Cd3BeSe4 (space group P-43m), (100) surface, ending in half a plane of Cd over 2 Se, from the bulk band edges by r2SCAN+rVV10 => ionisation energy 5.65 eV
C10H12Br10S8 (010) surface (space group P-1), 2 H termination above S, from the bulk band edges by r2SCAN+rVV10 => ionisation energy 5.68 eV
La5 O13 Si3 (0001) surface (space group P63/m), La termination above 3 O, from the bulk band edges by r2SCAN => ionisation energy 2.16 eV
Ag2CuFeF7 (space group C2/c), (11-1) surface, ending in F over F and F, from the bulk band edges by HSE06 => ionisation energy 8.39 eV
As1 Ga4 Sb3 (110) surface (space group I-42m), Ga2SbAs termination above Ga, from the bulk band edges by r2SCAN+rVV10 => ionisation energy 4.72 eV
Ba1 Pt2 S3 (001) surface (space group P41212), S (out of BaS3) termination above 2 Pt, from the bulk band edges by r2SCAN => ionisation energy 5.68 eV
Be1 Te1 (110) surface (space group F-43m), Be1 Te1 termination above Be1 Te1, from the bulk band edges by HSE06 => ionisation energy 5.67 eV
La3 N5 S2 Ta2 (001) surface (space group I4/mmm), S termination above La, from the bulk band edges by r2SCAN => ionisation energy 5.31 eV
Al1 Fe4 Si2 V1 (0001) surface (space group R-3m), Al termination above Fe, from the bulk band edges by HSE06 => ionisation energy 4.74 eV
Si2TeSe3 (space group Cm), (20-1) surface, ending in Se over Te, from the bulk band edges by r2SCAN+rVV10 => ionisation energy 5.57 eV
monazite-type CePO4 (001) surface, O termination above 2 O, from the bulk band edges by r2SCAN+U => ionisation energy 5.43 eV
Hf3SiO8 (space group P-43m), (100) surface, ending in 2 O over HfSi, from the bulk band edges by r2SCAN => ionisation energy 8.03 eV
BaCu3InS4 (space group Ama2), (100) surface, ending in half a plane of Ba over S, from the bulk band edges by r2SCAN => ionisation energy 3.26 eV
O5 Sn2 W1 (110) surface (space group P21/c), SnO termination above O, a half layer of Sn2O2 and SnWO, from the bulk band edges by HSE06 => ionisation energy 6.19 eV
YCu2O4 (space group I41/a), (101) surface, ending in O over YO, from the bulk band edges by r2SCAN => ionisation energy 4.92 eV
Cs2 Cu3 F12 Zr1 (0001) surface (space group R-3m), 3 F termination above 3 Cu, from the bulk band edges by HSE06 => ionisation energy 8.20 eV
Au2 Br11 Cs3 (010) surface (space group P21/c), Br termination above a half layer of Br, Br, Cs, Br, Br, Au, a half layer of Br and Cs, from the bulk band edges by r2SCAN+rVV10 => ionisation energy 7.60 eV
Ba3 C3 N3 Rh1 (11-20) surface (space group P63/m), N (out of BaN) termination above Ba, CN, Ba (out of BaN) and BaCN, from the bulk band edges by HSE06 => ionisation energy 2.02 eV
Ge1 O4 Sn1 (110) surface (space group Cmmm), O termination above Sn, from the bulk band edges by HSE06 => ionisation energy 9.43 eV
RbTbS2 (space group R-3m), (0001) surface, ending in half a plane of Rb over S, from the bulk band edges by r2SCAN+rVV10 (remark: 4f levels left out) => ionisation energy 1.88 eV
Cu1 Fe4 Ni1 O8 (100) surface (space group C2/m), a half layer of Fe2O2 termination above O, from the bulk band edges by HSE06 => ionisation energy 8.51 eV
Cl4 K2 Mg1 (001) surface (space group I4/mmm), Cl termination above K, from the bulk band edges by r2SCAN+rVV10 => ionisation energy 6.58 eV
Cl1 Co2 H3 O3 (31-1) surface (space group C2/m), Co2O4H4 termination above OHCl, from the bulk band edges by r2SCAN+U => ionisation energy 5.41 eV
Ag1 Cu1 In2 Te4 (001) surface (space group I-4), a half layer of Te termination above AgIn, from the bulk band edges by HSE06 => ionisation energy 4.76 eV